Computed values

## AlCl3 adsorbed on amorphous SiO2 with 4.1 Si-CH3 per nm², coverage 0.69 per nm², intact
rev-vdW-DF2//r²SCAN+rVV10 results
remark: not checked against measurements; one small patch, and a learned potential made the glass; counts from the monomer, though the vapour can be largely dimers
adsorbate binding energy E_b (more negative = stronger binding): -1.18 eV

## HfCl4 adsorbed on the clean anatase TiO2(001) surface, coverage 0.78 × 10¹⁴ cm⁻², molecular state
RPBE-D3//r²SCAN+rVV10 results
remark: not checked against measurements; the real surface's reconstruction is left out; a bond of the surface opens
adsorbate binding energy E_b (more negative = stronger binding): -2.90 eV